ScAgSrS3 in P21/m, monoclinic; HSE06; theoretical band gap 1.62 eV
LiV2P3O12 in P21/c, monoclinic; r2SCAN+U; theoretical band gap 1.07 eV
Zr4C2SbP in P-6m2, hexagonal; r2SCAN; theoretical band gap 0.00 eV
KAsBrF3 in P-1; HSE06; theoretical band gap 5.11 eV
Ni8Pt6Cu in P-1; r2SCAN; theoretical band gap 0.00 eV
C11H16Cl2N2OPd in C2; HSE06; theoretical band gap 3.98 eV
Co2NiIr in P2/m; r2SCAN; theoretical band gap 0.00 eV
AsSeS in P21, monoclinic; HSE06; theoretical band gap 1.96 eV
Pd5AgP in P4/mmm; r2SCAN; theoretical band gap 0.00 eV
GaSr4As4 in P42/nmc, tetragonal; HSE06; theoretical band gap 0.00 eV
Ni2LiTeO6 in R3, rhombohedral; HSE06; theoretical band gap 2.29 eV
RaCr2P4O14 in P-1, triclinic; HSE06; theoretical band gap 5.18 eV
TlZnPdF6 in Imma; HSE06; theoretical band gap 2.69 eV
SrAg2GeSe2S2 in C2; HSE06; theoretical band gap 1.10 eV
Re7U4Si6 in Im-3m, cubic; r2SCAN; theoretical band gap 0.00 eV
PuURb2O6 in Fm-3m, cubic; HSE06; theoretical band gap 2.85 eV
InNiFe2N in P4/mmm, tetragonal; HSE06; theoretical band gap 0.00 eV
NiLa2O4 in P42/ncm, tetragonal; HSE06; theoretical band gap 3.44 eV [expt.: NiLa2O4 (phase not stated): optical gap = 4.0 eV]
C18H13BrSe in P-1, triclinic; r2SCAN+rVV10; theoretical band gap 2.61 eV
Sr4N2IBr in R-3m, rhombohedral; HSE06; theoretical band gap 2.88 eV
Np3Tl2RbO12 in R-3m, rhombohedral; r2SCAN; theoretical band gap 0.88 eV
Ga2CuPdSr in I-4m2, tetragonal; r2SCAN; theoretical band gap 0.00 eV
AuLaO in R-3m, rhombohedral; HSE06; theoretical band gap 0.92 eV
Pd2SnSe3 in P-3m1; HSE06; theoretical band gap 0.00 eV